formula, space group, case, method, remark, γ_surf [J/m^2]
(001) TiLaGe surface, P4/nmm, -, r²SCAN, -, 0.51
Ca7MgF16, Fm-3m, (110) surface, r²SCAN, -, 0.65
Tl2ZrTe3, P21/m, (10-1) surface, r2SCAN+rVV10, -, 0.27
(100) RhTe2 surface, Pa-3, -, r2SCAN+rVV10, -, 0.67
(010) Hf5C4N surface, Immm, -, r²SCAN, -, 1.80
(110) Tm2CaTe4 surface, P2/m, -, r2SCAN+rVV10, -, 0.61
Ti4Ni4Si7, I4/mmm, "(110) surface, no spin", r²SCAN, -, 2.07
(10-10) Sn2NbTi3C2 surface, P3m1, -, r2SCAN+rVV10, -, 1.88
(100) ZrRaO3 surface, Pm-3m, -, r²SCAN, -, 1.13
ZrTi12Sn3O32, C2, (11-1) surface, r²SCAN, -, 1.27
Y4Ni3Zn, Pm, "(101) surface, no spin", r²SCAN, -, 1.24
(011) PbPd4Sb3 surface, Imm2, -, r²SCAN, -, 0.79
K4Be3O5, C2/c, (100) surface, r²SCAN, -, 0.44
Ca7Cu16MoS16, C2/m, (10-1) surface, r²SCAN, -, 0.68
(011) Ta11Ca8PO38 surface, P2, -, r²SCAN, -, 0.88
(01-18) CdHgTe2 surface, R3m, -, r2SCAN+rVV10, -, 0.31
(0001) Sn3SrSe4 surface, R-3m, -, r²SCAN, -, 0.22
(113) Ti6ON2 surface, Pnnm, -, r²SCAN, -, 2.28
(210) Rh2O3(II)-type Ga2O3 surface, -, -, r²SCAN, -, 1.17
(120) wurtz-stannite CdAg2SiS4 surface, -, -, r2SCAN+rVV10, perhaps lowered by a distortion, 0.39
(010) Al2Ca3O6 surface, P1, -, r²SCAN, may be polar, 0.87
(103) Ta2BaLi2O7 surface, I4/mmm, -, r2SCAN+rVV10, -, 1.37
(11-20) AgTmTe2 surface, P3m1, -, r2SCAN+rVV10, -, 0.57
(010) Au2Pd3Sc surface, Cmmm, -, r²SCAN, -, 1.17